{"formula": "tetragonal TiGa8", "sg": "I4/mmm, no. 139", "xc": "DFT-PBE", "a [angstrom]": 9.003, "c lattice constant [angstrom]": 3.916, "crystallographic density D_x [g/cm3]": 6.338, "avg. NN distance r_NN [angstrom]": 2.851}
{"formula": "rhombohedral Li4CoCuIn2", "sg": "R3m, no. 160", "case": "under biaxial strain of +1.5% in the (11-20) plane", "xc": "DFT-PBEsol", "a [angstrom]": 4.385, "c lattice constant [angstrom]": 21.82, "crystallographic density D_x [g/cm3]": 5.272, "avg. NN distance r_NN [angstrom]": 2.642, "shortest In nearest-neighbour distance [angstrom]": 2.626, "d_max from In to its first coordination shell [angstrom]": 3.179}
{"formula": "orthorhombic SrMnOF4", "sg": "Fdd2, no. 43", "xc": "PBE+U", "a [angstrom]": 8.007, "lattice constant b [angstrom]": 26.24, "c lattice constant [angstrom]": 7.287}
{"formula": "hcp Cd", "sg": "P63/mmc", "expt.": "a = 2.98, c = 5.63 Å (hcp, 298 K), density 8.6 g/cm³ (hcp, 298 K)", "xc": "DFT-PBEsol", "a [angstrom]": 2.940, "c lattice constant [angstrom]": 5.660, "crystallographic density D_x [g/cm3]": 8.813, "avg. NN distance r_NN [angstrom]": 2.940, "shortest Cd nearest-neighbour distance [angstrom]": 2.940, "d_max from Cd to its first coordination shell [angstrom]": 3.300}
{"formula": "rhombohedral CuIn", "sg": "R-3m, no. 166", "xc": "DFT-r2SCAN", "a [angstrom]": 3.133, "c lattice constant [angstrom]": 12.56, "crystallographic density D_x [g/cm3]": 8.320, "avg. NN distance r_NN [angstrom]": 2.767}
{"formula": "LaBi2FeO6", "sg": "R3", "xc": "DFT-PBE", "a [angstrom]": 5.973, "c lattice constant [angstrom]": 15.03, "crystallographic density D_x [g/cm3]": 7.602, "avg. NN distance r_NN [angstrom]": 2.169}
{"formula": "orthorhombic ordered TaAs0.5P0.5", "sg": "Imm2, no. 44", "case": "under uniaxial strain of +2.25% in the [100] direction", "xc": "DFT-PBE", "a [angstrom]": 3.457, "lattice constant b [angstrom]": 3.391, "c lattice constant [angstrom]": 11.54, "crystallographic density D_x [g/cm3]": 11.48, "avg. NN distance r_NN [angstrom]": 2.573, "shortest As nearest-neighbour distance [angstrom]": 2.621}
{"formula": "monoclinic ordered PbS0.25Se0.25Te0.5", "sg": "C2/m, no. 12", "case": "under uniaxial strain of +0.75% in the [100] direction", "xc": "DFT (LDA)", "a [angstrom]": 14.55, "lattice constant b [angstrom]": 4.349, "c lattice constant [angstrom]": 7.543, "crystallographic density D_x [g/cm3]": 8.447, "avg. NN distance r_NN [angstrom]": 3.025, "shortest S nearest-neighbour distance [angstrom]": 2.961}